When Cu$_{6}$Pd$_{2}$Cr [C2/m, No. 12] is calculated with vdW-DF-C09, the total magnetic moment per atom is 0.38 Bohr magnetons per atom.